DFT results

According to TASK, PbZnSe2 (R3m) has an electron effective mass of 0.50 m0.
At the PBEsol level, ScInN2 (Amm2) shows an electron effective mass of 0.36 m0.
At the r2SCAN+D3(BJ) level, SiH (P-3m1) (-3% biaxial strain in the (0001) plane) shows an electron effective mass of 0.30 m0.
According to PBE+D3(BJ), Sr2OTe (R-3m) has an electron effective mass of 0.40 m0.
At the PBE+D3(BJ) level, cubic LaAlO$_3$ (under biaxial strain of +1% in the (001) plane, other dimensions fixed) shows an electron effective mass of 0.57 m0.
According to PBEsol+D3(BJ), rhombohedral ordered Mg$_{0.5}$Zn$_{0.5}$O (R3m) (-1.2% biaxial strain parallel to (0001)) has an electron effective mass of 0.25 m0.
According to LDA, TaSbO5 (Amm2) has an electron effective mass of 0.47 m0.
According to PBEsol, tetragonal WO$_3$ (P4/nmm) (remark: doubtful) has an electron effective mass of 0.24 m0. In experiments on WO3 (P21/c), the electron mass is 0.9 m_e (298 K, approximate value).
According to r2SCAN, Sn5ZnO6 (Cm) has an electron effective mass of 0.61 m0.
At the PBE level, ZnSnSi2O7 (C2) shows an electron effective mass of 0.38 m0.
According to PBE+D3(BJ), rhombohedral ordered Ge$_{0.5}$Si$_{0.5}$N (R3m) has an electron effective mass of 0.49 m0.
At the PBEsol level, an ultrathin sheet of SnGeSb$_4$Te$_8$ (ε$_{biax}$ = +1% in plane) shows an electron effective mass of 0.10 m0.
According to PBE, monoclinic ScGaO$_3$ (C2/m) (-3% strain applied along the [100] axis) has an electron effective mass of 0.45 m0.
At the PBEsol level, 27R-SiC (-0.8% strain applied along the [11-20] axis) shows an electron effective mass of 0.39 m0. Measurements on unstrained SiC (α, wurtzite, P63mc) find an electron mass of 0.6 m_e.
At the GFN1-xTB (tight binding) level, monoclinic GeSi$_2$N$_4$ (Pm) (+3% biaxial strain parallel to (001)) shows an electron effective mass of 0.80 m0.
At the PBEsol level, trigonal Lu$_2$YSc$_3$O$_9$ (P3m1) (+1.5% biaxial strain parallel to (0001)) shows an electron effective mass of 1.44 m0.